Simulation summary

PW91 gives alpha-magnesium antimonide ((10-10) biaxial strain, ε = -1%) a lowest optical phonon frequency at Γ (imaginary shown as negative) of 75.33 cm-1.
PBE gives a free-standing 2D crystal of indium(I) bromide an EA of 2.64 eV.
PBE predicts that Ca2ZnO2Cl2 in I4/mmm has an atomic volume of 16.9 Å³/atom.
GW (G0W0 from PBE) gives Zn2SeTe in P-4m2 (+2% uniaxial strain along [110]) a theoretical band gap E<sub>g</sub> of 1.38 eV. In the lab, unstrained ZnSe0.5Te0.5 (alloy, F-43m) shows a band gap of 2.12 eV.